r2SCAN on HSE06 geometries predicts that silicon substituting for indium next to molybdenum substituting for indium in bixbyite In2O3 (charge +2, spin 1, on the In site with 6 O at a mean 2.19 Å and the In site with 6 O at a mean 2.19 Å, about C1 symmetry, nucleus: Mo with 6 O at 1.92 to 2.27 Å, part of the defect and with the most spin) (remark: transition-metal guests' couplings missed their lab check; the orbital term is left out, and may be large) has an A_iso(⁹⁵Mo) of 70.2 MHz and a molybdenum-95 axial hyperfine coupling b (A∥ = a + 2b) of -10.1 MHz.

DFT (r2SCAN) gives nitrogen substituting for oxygen next to carbon substituting for oxygen in ordered Hf0.5Zr0.5O2 [Pc] (polar orthorhombic phase, Hf and Zr in alternate (001) planes, charge -1, at a 4-fold site of O and a 3-fold site of O, C1 symmetry, local vibrational mode: the only one, mainly a stretch of N-C) (remark: its lab check passed, but had no case like this) a harmonic frequency of 844 cm-1, a harmonic wavenumber ν̃ with the defect's carbon-12 atom replaced by carbon-13 of 827 cm-1 and a localised-mode wavenumber in the harmonic approximation for ¹⁵N rather than ¹⁴N on the defect's N site of 834 cm-1.

DFT (PBEsol) gives amorphous Rh35Ta65 (a-Rh35Ta65) (melt-quench model) (remark: a learned potential made the glass) a typical nearest-neighbour Rh–Rh separation of 2.70 Å, a typical interatomic distance from rhodium to the closest tantalum of 2.56 Å and a typical nearest-neighbour Ta–Ta separation of 2.75 Å.

DFT (r2SCAN) predicts that Zn2SnO4 (P4122) with 3.12% of the Zn atoms replaced by W (7.7×10²⁰ cm⁻³) (periodic array of neutral dopants, site beside 6 O, at the undoped r2SCAN lattice, a competing form, site symmetry 1) (remark: not checked against measurements) has a relative energy versus the ground-state form with site point symmetry 2 of 0.83 eV, an avg. NN bond length at the W atom of 2.112 Å, a minimum nearest-neighbour distance of W of 1.828 Å, a length of the longest bond between tungsten and its nearest neighbours of 2.334 Å and a W off-center displacement of 0.31 Å.

hybrid DFT (HSE06) gives nitrogen substituting for oxygen next to lithium substituting for gallium in monoclinic Ga2O3 (charge +2, spin 1/2, on the Ga site with 4 O at a mean 1.84 Å and the O site with 3 Ga at a mean 1.87 Å, about C1 symmetry, nucleus: Ga with 6 O at 1.91 to 2.17 Å, 3.03 Å from the atom with the most spin) (remark: the isotropic part lacks core polarization) a ⁶⁹Ga isotropic hyperfine coupling of 34.9 MHz and an anisotropic part (A∥ − a_iso)/2 of the ⁶⁹Ga hyperfine interaction of 4.19 MHz.

B2GP-PLYP-D3(BJ)//ωB97X-D3(BJ) predicts that the gas-phase dissociative electron attachment e⁻ + Fe(iPr-amd)2 → Fe(iPr-amd)⁻ + iPr-amd (iPr-amd: N,N'-diisopropylacetamidinato) (remark: not checked against measurements) has a minimum energy thermochemically required for the reaction at 0 K of 4.18 eV.

r2SCAN-D4//ωB97X-D3(BJ) predicts that the gas-phase reaction GeH3OCH3 + CH3OH → GeH2(OCH3)2 + H2 (remark: the same calculation in ωB97M-V missed its lab check on activation energies) has an enthalpic barrier at 298 K from infinitely separated reactants along the singlet reaction path of 120.4 kJ mol⁻¹.

PBEsol on r2SCAN geometries predicts that antimony diffusion by exchange with a vacancy in V2N [P-31m] (at a V lattice site with a paired V vacancy, rich limits bounded by the pure elements or by spontaneously forming vacancies, no competing compounds included) (remark: the same calculation in r2SCAN missed its lab check; diffusion in real samples may be far faster) has an activation energy of diffusion with equilibrium vacancies, V-rich of 5.14 eV and an activation energy of diffusion with equilibrium vacancies, N-rich of 3.45 eV.